compound & symmetry & system & method & remark & result & expt. \\
\hline
tetragonal W$_5$Cu & P4/mmm & - & r2SCAN meta-GGA & - & resistivity from phonons at 300 K (in the basal plane) 29.34 μΩ cm; resistivity from phonons at 300 K (along c) 22.79 μΩ cm; electron-phonon coupling constant λ 0.459; electrons' mean free path at 300 K 6.611 nm & - \\
GaNbO4 & C2/m & - & rVV10 & - & calculated band gap 3.62 eV & - \\
wurtzite boron antimonide & - & - & optB88-vdW & - & volume 18.7 Å³ per atom & - \\
Ba4Pt4Zn3Cd & Imm2 & - & r2SCAN meta-GGA & - & density of states within about 0.4 eV of the Fermi level 0.432 states/eV per atom; highest zone-centre vibration of the computed cell 192.6 cm⁻¹; energy of mixing from BaPtZn and BaPtCd in the P63/mmc structure 4.538 meV/atom & - \\
rhombohedral Ag$_4$SrP$_2$ & R$\bar{3}$m & - & GGA-PBEsol & - & density of states within about 0.2 eV of the Fermi level 0.116 states/eV per atom; shear modulus (Hill average) 25.53 GPa; Young's modulus (Hill average) 69.08 GPa; elastic constant C11 143.4 GPa; elastic constant C12 75.72 GPa; elastic constant C13 45.60 GPa & - \\
monoclinic CaBi$_2$S$_2$O$_2$ & Cm & - & r2SCAN meta-GGA & doubtful: the cell and its end members may not have kept one structure & energy of mixing from CaBi2O4 and CaBi2S4 in the C2/m structure 123.0 meV/atom & - \\
tetragonal W$_4$GeSi$_7$ & P4mm & - & MACE-MPA-0 (machine-learned potential) & - & elastic constant C44 175.9 GPa; Poisson's ratio (Hill average) 0.233; longitudinal speed of sound in a polycrystal 7.362 km/s; transverse speed of sound in a polycrystal 4.346 km/s; elastic Debye temperature 599.0 K & - \\
tetragonal Rb$_2$BeO$_2$ & I4/mmm & - & MACE-MPA-0 (machine-learned potential) & - & bulk modulus 23 GPa & - \\
trigonal Hg$_3$Cd$_5$S$_5$Se$_3$ & P3m1 & - & PET-MAD-S 1.6 (machine-learned potential) & - & energy of formation -0.59 eV per atom & - \\
Ta2VPd9 & P-3m1 & - & SevenNet-0 (machine-learned potential) & - & shear modulus (Hill average) 48.76 GPa; Young's modulus (Hill average) 134.4 GPa; highest zone-centre vibration of the computed cell 196.2 cm⁻¹; energy of mixing from VPd3 and TaPd3 in the Pm-3m structure -25.97 meV/atom; Poisson's ratio (Hill average) 0.378; longitudinal speed of sound in a polycrystal 4.493 km/s & - \\
rhombohedral BaIrNiCu & R3m & (0001)-plane biaxial strain: +0.8% & GGA-PBEsol & - & density of states within about 0.2 eV of the Fermi level 0.742 states/eV per atom; energy relative to the unstrained cell 2.454 meV/atom; mean in-plane stress, positive in tension 2.369 GPa & - \\
tetragonal Mn$_4$Pd$_3$Fe & P4/mmm & - & r2SCAN meta-GGA & - & volume 14.6 Å³ per atom & - \\
Li2PbGeTe4 & I-42m & - & r2SCAN meta-GGA & doubtful & mean electronic relative permittivity 11.33; long-wavelength refractive index (mean over directions) 3.366 & - \\
tetragonal Mn$_2$CoZn & P4mm & P = 10 GPa & GGA-PBEsol & doubtful & net moment 0.37 μB per atom & - \\
monoclinic HfNbVN$_3$ & Cm & - & GGA-PBEsol & - & lowest optical phonon at the zone centre (negative if imaginary) 169.9 cm⁻¹; electron-phonon coupling constant λ 0.313; electrons' mean free path at 300 K 4.339 nm & - \\
trigonal In$_4$NAs$_2$Sb & P3m1 & - & HSE06 hybrid DFT & - & energy of formation 0.03 eV per atom & - \\
MgCd2ZnSe4 & R3m & - & r2SCAN meta-GGA & - & lattice constant a 4.217 Å; lattice constant c 41.51 Å; density 4.912 g/cm³; mean distance to the nearest neighbour 2.557 Å & - \\
monoclinic HfTa$_2$Nb$_2$ & C2/m & - & r2SCAN meta-GGA & - & mean distance from the Hf site to its 14 nearest neighbours 3.106 Å & - \\
AgGaSSe & R3m & - & r2SCAN+D4 & - & density of states within about 0.2 eV of the Fermi level 0.465 states/eV per atom & - \\
rhombohedral Ta$_2$PtAg$_3$ & R$\bar{3}$m & - & DFT-LDA & - & density of states within about 0.2 eV of the Fermi level 1.334 states/eV per atom & - \\
tetragonal WPt$_2$ & I4/mmm & - & HISS+SOC & - & calculated band gap 0.00 eV & - \\
CuAl2-type iron digermanide & - & (110)-plane biaxial strain: +0.8% & HSEsol & - & volume 14.6 Å³ per atom & - \\
antifluorite magnesium stannide & Fm$\bar{3}$m & - & GGA-PBEsol & - & calculated band gap 0.00 eV & band gap = 0.33 eV (antifluorite, 0 K) \\
KMgPCl6 & P312 & +3.6% biaxial strain in the (10-10) plane, other dimensions held & r2SCAN meta-GGA & without LO-TO splitting & top optical phonon 367 cm⁻¹ & - \\